Computed values

Calculations on a pair made of a nitrogen interstitial and scandium substituting for gallium in α-GaN (charge +1, spin 1, about Cs symmetry, nucleus: N with 1 N at 1.26 Å, 1 Ga at 1.93 Å and 1 Sc at 2.12 Å, part of the defect and with the most spin) with HSE06 yield a nitrogen-14 hyperfine interaction tensor eigenvalue closest to zero of -12.2 MHz, a principal component of A(¹⁴N) with the second-largest magnitude of 13.0 MHz, an A(¹⁴N) principal value (largest in magnitude) of 34.3 MHz and a core-polarization correction to the ¹⁴N Fermi-contact hyperfine coupling of -23.0 MHz.
With HSE06, we obtain for Hg on Si's site in β-Si3N4 (P63/m) (charge -3, spin 1/2, about Cs symmetry, nucleus: N with 2 Si at 1.65 Å and 1 Hg at 2.21 Å, 2.21 Å from the atom with the most spin) (remark: this charge is never the stable one) a nitrogen-14 hyperfine interaction tensor eigenvalue closest to zero of 12.3 MHz, a principal component of A(¹⁴N) with the second-largest magnitude of 12.5 MHz, an A(¹⁴N) principal value (largest in magnitude) of 35.7 MHz and a core-polarization correction to the ¹⁴N Fermi-contact hyperfine coupling of -7.70 MHz.
Calculations on a pair made of a missing nitrogen atom and zinc substituting for aluminum in wurtzite AlN (charge -1, spin 1/2, about Cs symmetry, nucleus: N with 4 Al at 1.87 to 1.91 Å, 4.84 Å from the atom with the most spin, mean of 2 alike) with HSE06 yield a nitrogen-14 hyperfine interaction tensor eigenvalue closest to zero of 15.9 MHz, a principal component of A(¹⁴N) with the second-largest magnitude of 16.0 MHz, an A(¹⁴N) principal value (largest in magnitude) of 20.8 MHz and a core-polarization correction to the ¹⁴N Fermi-contact hyperfine coupling of -1.20 MHz.
With HSE06, we obtain for a pair made of a hydrogen interstitial defect and antisite nitrogen on the boron sublattice in h-BN (at the measured lattice, charge 0, spin 1/2, about Cs symmetry, nucleus: N with 2 N at 1.40 Å, part of the defect and with the most spin) a nitrogen-14 hyperfine interaction tensor eigenvalue closest to zero of 1.23 MHz, a principal component of A(¹⁴N) with the second-largest magnitude of 2.75 MHz, an A(¹⁴N) principal value (largest in magnitude) of 123 MHz and a core-polarization correction to the ¹⁴N Fermi-contact hyperfine coupling of -39.5 MHz.